Calculated properties

G0W0@ωB97X-D3(BJ)//ωB97X-D3(BJ) predicts that gaseous Sn(iPr)(NMe2)2 (name: bis(dimethylamido)(isopropyl)tin) (remark: not checked against measurements) has an electron binding energy of occupied level 7, numbered downward from the highest with degenerate levels taken together of 10.0 eV, an electron binding energy of occupied level 8, numbered downward from the highest with degenerate levels taken together of 11.0 eV, an electron binding energy of occupied level 9, numbered downward from the highest with degenerate levels taken together of 12.1 eV, an electron binding energy of occupied level 10, numbered downward from the highest with degenerate levels taken together of 12.1 eV, an electron binding energy of occupied level 11, numbered downward from the highest with degenerate levels taken together of 12.8 eV and an electron binding energy of occupied level 12, numbered downward from the highest with degenerate levels taken together of 13.0 eV.
G0W0@ωB97X-D3(BJ)//ωB97X-D3(BJ) predicts that gaseous SiCl3(NEtMe) (name: trichloro(ethylmethylamino)silane) has an electron binding energy of occupied level 7, numbered downward from the highest with degenerate levels taken together of 13.6 eV, an electron binding energy of occupied level 8, numbered downward from the highest with degenerate levels taken together of 14.2 eV, an electron binding energy of occupied level 9, numbered downward from the highest with degenerate levels taken together of 14.4 eV, an electron binding energy of occupied level 10, numbered downward from the highest with degenerate levels taken together of 14.8 eV, an electron binding energy of occupied level 11, numbered downward from the highest with degenerate levels taken together of 15.6 eV and an electron binding energy of occupied level 12, numbered downward from the highest with degenerate levels taken together of 16.4 eV.
G0W0@ωB97X-D3(BJ)//ωB97X-D3(BJ) predicts that gaseous Mo(CO)4(PF3) (name: tetracarbonyl(trifluorophosphine)molybdenum) (remark: not checked against measurements) has an electron binding energy of occupied level 7, numbered downward from the highest with degenerate levels taken together of 15.4 eV, an electron binding energy of occupied level 8, numbered downward from the highest with degenerate levels taken together of 15.6 eV, an electron binding energy of occupied level 9, numbered downward from the highest with degenerate levels taken together of 16.1 eV, an electron binding energy of occupied level 10, numbered downward from the highest with degenerate levels taken together of 16.1 eV, an electron binding energy of occupied level 11, numbered downward from the highest with degenerate levels taken together of 17.4 eV and an electron binding energy of occupied level 12, numbered downward from the highest with degenerate levels taken together of 18.4 eV.
G0W0@ωB97X-D3(BJ)//ωB97X-D3(BJ) gives gaseous Ru(OH)3 (name: trihydroxoruthenium) (remark: not checked against measurements) an electron binding energy of occupied level 7, numbered downward from the highest with degenerate levels taken together of 13.5 eV, an electron binding energy of occupied level 8, numbered downward from the highest with degenerate levels taken together of 13.8 eV, an electron binding energy of occupied level 9, numbered downward from the highest with degenerate levels taken together of 16.8 eV and an electron binding energy of occupied level 10, numbered downward from the highest with degenerate levels taken together of 30.5 eV.